At the r2SCAN level, Ba2TiZrO6 (space group P4/mmm) shows a formation enthalpy of -3.5 eV atom⁻¹.
According to revPBE, Zr2HfCN2 (space group P3m1) (remark: doubtful: it includes the strain energy of another functional's geometry) has a formation enthalpy of -1.4 eV atom⁻¹.
At the PET-OMat-S (machine-learned potential) level, Hf5 N6 Nb1 (space group No. 12) shows a formation enthalpy of -1.7 eV atom⁻¹.
According to PBE, A15 V3Sb has a formation enthalpy of -0.2 eV atom⁻¹.
At the rSCAN level, As5 In6 N1 (space group No. 157) (remark: doubtful: it includes the strain energy of another functional's geometry) shows a formation enthalpy of -0.3 eV atom⁻¹.
According to PBE, Be1 Ge1 Sb2 (space group No. 160) has a formation enthalpy of 0.1 eV atom⁻¹.
According to PBEsol, Cr2 N7 Ta4 V1 (space group No. 12) (remark: doubtful) has a formation enthalpy of -1.0 eV atom⁻¹.
According to MACE-MPA-0 (machine-learned potential), ordered In0.75Ga0.25As (space group No. 25) has a formation enthalpy of -0.3 eV atom⁻¹.
At the PBE level, C2 Mn1 W1 (space group No. 38) (remark: doubtful: it includes the strain energy of another functional's geometry) shows a formation enthalpy of 0.6 eV atom⁻¹.
At the revPBE+D3(BJ) level, Al1 As1 B1 N1 (space group No. 187) shows a formation enthalpy of -0.1 eV atom⁻¹.
According to PBEsol, Ni4 Pd3 (space group No. 166) (ferromagnetically ordered) has a formation enthalpy of 0.1 eV atom⁻¹.
According to PET-OMat-S (machine-learned potential), Ca3Ag3PSb2 (space group P-6) has a formation enthalpy of -0.7 eV atom⁻¹.
At the WC level, SrGa2As2 (space group P21/c) (remark: doubtful: it includes the strain energy of another functional's geometry) shows a formation enthalpy of -0.7 eV atom⁻¹.
At the r2SCAN level, Fe1 I1 P1 (space group No. 31) shows a formation enthalpy of 0.1 eV atom⁻¹.
According to PBE+D3(BJ), Ge1 H2 Mg2 O5 (space group No. 44) (remark: doubtful: it includes the strain energy of another functional's geometry) has a formation enthalpy of -1.9 eV atom⁻¹.
At the PBE level, Ga3 In4 Sb7 (space group No. 160) shows a formation enthalpy of -0.1 eV atom⁻¹.
When TiP (hexagonal, P63/mmc) is measured, the formation enthalpy is -1.47 eV/atom (298 K). At the AM05 level, titanium phosphide (TiP) (space group No. 225) (C2/m symmetry prior to optimization) (remark: doubtful: it includes the strain energy of another functional's geometry) shows a formation enthalpy of -1.2 eV atom⁻¹.
At the r2SCAN level, C1 Si3 Sn6 (space group No. 8) shows a formation enthalpy of 0.4 eV atom⁻¹.
According to PBE, Li1 Mg1 P1 (space group No. 129) has a formation enthalpy of -0.6 eV atom⁻¹.
According to PBE, Te5 Tl2 (space group No. 87) has a formation enthalpy of 0.0 eV atom⁻¹.
According to r2SCAN+rVV10, Ge1 Ni2 Pd2 Si3 (space group No. 6) (remark: doubtful: it includes the strain energy of another functional's geometry) has a formation enthalpy of -0.4 eV atom⁻¹.
According to PBE, WSiO4 (space group Pnc2) has a formation enthalpy of -2.0 eV atom⁻¹.
At the r2SCAN level, Co1 Fe1 Ni2 (space group No. 216) shows a formation enthalpy of 0.0 eV atom⁻¹.
At the PET-OMat-S (machine-learned potential) level, Mo1 Re1 S4 (space group No. 187) (remark: doubtful: it includes the strain energy of another functional's geometry) shows a formation enthalpy of -0.6 eV atom⁻¹.